Within DFT-r2SCAN, vacancy-assisted Ti migration in cobalt disilicide (CoSi₂) (Fm3̄m) (Co-site substitutional–vacancy pair, vacancy also on the Co site) (remark: this method missed its lab check; an upper bound) is found to have an activation energy of diffusion at a fixed vacancy concentration of 1.20 eV.
Vacancy-assisted Ti migration in tungsten silicide (WSi₂) (I4/mmm) (W-site substitutional–vacancy pair, vacancy also on the W site) was studied in DFT-r2SCAN (remark: this method missed its lab check; may not be converged with the cell's size; an upper bound), where its activation energy of diffusion at a fixed vacancy concentration equals 6.89 eV.
Vacancy-assisted Cr migration in copper dialuminide (CuAl₂) (I4/mcm) (Al-site substitutional–vacancy pair, vacancy also on the Al site) was studied in DFT-r2SCAN (remark: this method missed its lab check; an upper bound), where its activation energy of diffusion at a fixed vacancy concentration equals 0.61 eV.
Vacancy-assisted Ru migration in zirconium(III) nitride (ZrN) (Fm3̄m) (N-site substitutional–vacancy pair, vacancy also on the N site) was studied in PBEsol on r2SCAN geometries (remark: the same calculation in r2SCAN missed its lab check), where its activation energy of diffusion at a fixed vacancy concentration equals 3.05 eV.
Vacancy-assisted Mo migration in tungsten hemicarbide (W₂C) (P3̄1m) (W-site substitutional–vacancy pair, vacancy also on the W site) was studied in PBEsol on r2SCAN geometries (remark: the same calculation in r2SCAN missed its lab check), where its activation energy of diffusion at a fixed vacancy concentration equals 2.78 eV.
Vacancy-assisted Ag migration in hafnium(III) nitride (HfN) (Fm3̄m) (N-site substitutional–vacancy pair, vacancy also on the N site) was studied in DFT-r2SCAN (remark: this method missed its lab check), where its activation energy of diffusion at a fixed vacancy concentration equals 3.09 eV.
Vacancy-assisted Li migration in dititanium nitride (Ti₂N) (P4₂/mnm) (Ti-site substitutional–vacancy pair, vacancy also on the Ti site) was studied in DFT-r2SCAN (remark: this method missed its lab check), where its activation energy of diffusion at a fixed vacancy concentration equals 2.08 eV.
Within optB86b-vdW on r2SCAN geometries, vacancy-assisted La migration in scandium trialuminide (Al₃Sc) (Pm3̄m) (Al-site substitutional–vacancy pair, vacancy also on the Al site) (remark: the same calculation in r2SCAN missed its lab check) is found to have an activation energy of diffusion at a fixed vacancy concentration of 0.73 eV.
Vacancy-assisted Cu migration in vanadium aluminium carbide (V₂AlC) (P6₃/mmc) (Al-site substitutional–vacancy pair, vacancy also on the Al site) was studied in optB86b-vdW on r2SCAN geometries (remark: the same calculation in r2SCAN missed its lab check), where its activation energy of diffusion at a fixed vacancy concentration equals 0.90 eV.
Within optB86b-vdW on r2SCAN geometries, vacancy-assisted Mg migration in nickel monoaluminide (NiAl) (Pm3̄m) (Al-site substitutional–vacancy pair, vacancy also on the Al site) (remark: the same calculation in r2SCAN missed its lab check; an upper bound) is found to have an activation energy of diffusion at a fixed vacancy concentration of 1.77 eV.
Vacancy-assisted Ta migration in ditungsten nitride (W₂N) (I4₁/amd) (W-site substitutional–vacancy pair, vacancy also on the W site) was studied in optB86b-vdW on r2SCAN geometries (remark: the same calculation in r2SCAN missed its lab check; may be off by 1 eV or more, as the host rearranges round the W vacancy; the host's order may not be its lowest; a lower path may be missing), where its activation energy of diffusion at a fixed vacancy concentration equals 4.71 eV.
Vacancy-assisted Au migration in titanium disilicide (TiSi₂) (Fddd) (occupying the Si lattice site, associated with a missing Si atom, lattice constants in the order c > b > a) was studied in PBEsol on r2SCAN geometries (remark: the same calculation in r2SCAN missed its lab check), where its activation energy of diffusion at a fixed vacancy concentration equals 0.45 eV.
Vacancy-assisted Pt migration in titanium(III) nitride (TiN) (Fm3̄m) (N-site substitutional–vacancy pair, vacancy also on the N site) was studied in optB86b-vdW on r2SCAN geometries (remark: the same calculation in r2SCAN missed its lab check), where its activation energy of diffusion at a fixed vacancy concentration equals 3.37 eV.
Ni migration by the vacancy mechanism in Ta2C (P-3m1) (on Ta's site, paired with a vacancy of Ta) was studied in PBEsol on r2SCAN geometries (remark: the same calculation in r2SCAN missed its lab check), where its activation energy of diffusion at a fixed vacancy concentration equals 2.43 eV.
Within PBEsol on r2SCAN geometries, Ta migration by the vacancy mechanism in MoSi2 (I4/mmm) (on Mo's site, paired with a vacancy of Mo) (remark: the same calculation in r2SCAN missed its lab check; may not be converged with the cell's size; a structure wasn't relaxed in its final electronic state; an upper bound) is found to have an activation energy of diffusion at a fixed vacancy concentration of 6.21 eV.
Vacancy-assisted Co migration in molybdenum monocarbide (MoC) (P6̄m2) (Mo-site substitutional–vacancy pair, vacancy also on the Mo site) was studied in PBEsol on r2SCAN geometries (remark: the same calculation in r2SCAN missed its lab check), where its activation energy of diffusion at a fixed vacancy concentration equals 2.76 eV.
Within RPBE on r2SCAN geometries, vacancy-assisted Si migration in tantalum(IV) carbide (TaC) (Fm3̄m) (Ta-site substitutional–vacancy pair, vacancy also on the Ta site) (remark: the same calculation in r2SCAN missed its lab check; a saddle isn't fully relaxed) is found to have an activation energy of diffusion at a fixed vacancy concentration of 4.10 eV.
Within PBEsol on r2SCAN geometries, vacancy-assisted Li migration in ruthenium monoaluminide (RuAl) (Pm3̄m) (Ru-site substitutional–vacancy pair, vacancy also on the Ru site) (remark: the same calculation in r2SCAN missed its lab check; an upper bound) is found to have an activation energy of diffusion at a fixed vacancy concentration of 2.18 eV.
Ni migration by the vacancy mechanism in Nb2N (P-31m) (on Nb's site, paired with a vacancy of Nb) was studied in PBEsol on r2SCAN geometries (remark: the same calculation in r2SCAN missed its lab check), where its activation energy of diffusion at a fixed vacancy concentration equals 2.56 eV.
Si migration by the vacancy mechanism in TiAl3 (I4/mmm) (on Al's site, paired with a vacancy of Al) was studied in PBEsol on r2SCAN geometries (remark: the same calculation in r2SCAN missed its lab check; an upper bound), where its activation energy of diffusion at a fixed vacancy concentration equals 0.81 eV.
Vacancy-assisted Ag migration in tungsten monocarbide (WC) (P6̄m2) (C-site substitutional–vacancy pair, vacancy also on the C site) was studied in RPBE on r2SCAN geometries (remark: the same calculation in r2SCAN missed its lab check; an upper bound), where its activation energy of diffusion at a fixed vacancy concentration equals 2.71 eV.
Within RPBE on r2SCAN geometries, vacancy-assisted Si migration in titanium(IV) carbide (TiC) (Fm3̄m) (C-site substitutional–vacancy pair, vacancy also on the C site) (remark: the same calculation in r2SCAN missed its lab check) is found to have an activation energy of diffusion at a fixed vacancy concentration of 1.83 eV.
Within PBEsol on r2SCAN geometries, vacancy-assisted Co migration in tantalum heminitride (Ta₂N) (P3̄1m) (Ta-site substitutional–vacancy pair, vacancy also on the Ta site) (remark: the same calculation in r2SCAN missed its lab check; a lower path may be missing) is found to have an activation energy of diffusion at a fixed vacancy concentration of 2.71 eV.
Within optB86b-vdW on r2SCAN geometries, vacancy-assisted Ni migration in tantalum disilicide (TaSi₂) (P6₂22) (Ta-site substitutional–vacancy pair, vacancy also on the Ta site) (remark: the same calculation in r2SCAN missed its lab check; an upper bound) is found to have an activation energy of diffusion at a fixed vacancy concentration of 4.89 eV.
Within RPBE on r2SCAN geometries, vacancy-assisted Cu migration in tantalum(III) nitride (TaN) (P6̄m2) (Ta-site substitutional–vacancy pair, vacancy also on the Ta site) (remark: the same calculation in r2SCAN missed its lab check) is found to have an activation energy of diffusion at a fixed vacancy concentration of 2.26 eV.
Within RPBE on r2SCAN geometries, vacancy-assisted Na migration in nickel monosilicide (NiSi) (Pnma) (substitutional on the Si site, paired with a Si vacancy, b < a < c setting) (remark: the same calculation in r2SCAN missed its lab check) is found to have an activation energy of diffusion at a fixed vacancy concentration of 1.33 eV.
Within RPBE on r2SCAN geometries, vacancy-assisted Ru migration in titanium carbosilicide (Ti₃SiC₂) (P6₃/mmc) (Si-site substitutional–vacancy pair, vacancy also on the Si site) (remark: the same calculation in r2SCAN missed its lab check; a lower path may be missing) is found to have an activation energy of diffusion at a fixed vacancy concentration of 0.72 eV.
Within RPBE on r2SCAN geometries, vacancy-assisted Si migration in dimolybdenum nitride (Mo₂N) (I4₁/amd) (Mo-site substitutional–vacancy pair, vacancy also on the Mo site) (remark: the same calculation in r2SCAN missed its lab check; the host's order may not be its lowest; the perfect host can distort, which makes this less sure; the ideal crystal is unstable in this method; may not be converged with the cell's size) is found to have an activation energy of diffusion at a fixed vacancy concentration of 2.27 eV.
Within DFT-r2SCAN, Ru migration by the vacancy mechanism in ZrC (Fm-3m) (on C's site, paired with a vacancy of C) (remark: this method missed its lab check) is found to have an activation energy of diffusion at a fixed vacancy concentration of 1.78 eV.
Within optB86b-vdW on r2SCAN geometries, vacancy-assisted Ni migration in zirconium boride (ZrB₂) (P6/mmm) (Zr-site substitutional–vacancy pair, vacancy also on the Zr site) (remark: the same calculation in r2SCAN missed its lab check; may not be converged with the cell's size; an upper bound; a lower path may be missing) is found to have an activation energy of diffusion at a fixed vacancy concentration of 4.13 eV.
Vacancy-assisted Ru migration in molybdenum mononitride (MoN) (Pnma) (substituting for Mo, with an Mo vacancy partner, cell setting b < c < a) was studied in RPBE on r2SCAN geometries (remark: the same calculation in r2SCAN missed its lab check; the perfect host can distort, which makes this less sure; a lower path may be missing), where its activation energy of diffusion at a fixed vacancy concentration equals 2.43 eV.
Vacancy-assisted Al migration in RuTi (Pm3̄m) (Ru-site substitutional–vacancy pair, vacancy also on the Ru site) was studied in optB86b-vdW on r2SCAN geometries (remark: the same calculation in r2SCAN missed its lab check; a structure wasn't relaxed in its final electronic state; an upper bound), where its activation energy of diffusion at a fixed vacancy concentration equals 4.06 eV.